PW91 run on Ba2TiSiO6 (space group Fm-3m) (remark: doubtful) finished: hole mass (harmonic mean over directions) = 1.164 m_e
PBE+D3(BJ) run on AlBr2Cl2Cu (space group Cm), uniaxially strained by +2% along [010] (remark: doubtful) finished: hole mass (harmonic mean over directions) = 2.930 m_e
rev-vdW-DF2 run on ordered GeS0.125Se0.875 (space group Cm) (remark: doubtful) finished: hole mass (harmonic mean over directions) = 0.376 m_e
GGA-PBE run on CdZnSn2O6 (space group R3) finished: hole mass (harmonic mean over directions) = 2.699 m_e
r2SCAN+rVV10 run on ordered Cd0.4Zn0.6S0.8Se0.2 (space group R3m) finished: hole mass (harmonic mean over directions) = 0.363 m_e
GGA-PBEsol run on Ga2InP3 (space group P3m1) finished: hole mass (harmonic mean over directions) = 0.243 m_e
LAK run on FeHf2LiO6 (space group Amm2) (remark: not the ground state; doubtful) finished: hole mass (harmonic mean over directions) = 1.852 m_e
rev-vdW-DF2 run on CdSnO2 (space group P4mm) finished: hole mass (harmonic mean over directions) = 0.725 m_e